At the r²SCAN+rVV10 level, a 5-layer stack of InSe in AbbA BccB AbbA CaaC AbbA stacking (sites lettered from the bottom, anions in capitals) (remark: not checked against measurements) shows a vacuum-aligned CBM at the Gamma point (top-side vacuum reference) of -4.577 eV, a CBM weight on layer 1 from the bottom of 15 %, a CBM weight on layer 2 from the bottom of 25 %, a CBM weight on layer 3 from the bottom of 27 %, a CBM weight on layer 4 from the bottom of 21 % and a CBM weight on layer 5 from the bottom of 13 %.
According to rev-vdW-DF2 with spin-orbit coupling, a 5-layer stack of H-MoTe2 in AbA CaC AbA BcB CaC stacking (sites lettered from the bottom, anions in capitals) (remark: not checked against measurements) has a conduction band minimum at 0.60 of the way along Γ–K relative to the top vacuum level of -4.272 eV, a CBM weight on layer 1 from the bottom of 15 %, a CBM weight on layer 2 from the bottom of 44 %, a CBM weight on layer 3 from the bottom of 29 %, a CBM weight on layer 4 from the bottom of 10 % and a CBM weight on layer 5 from the bottom of 2 %.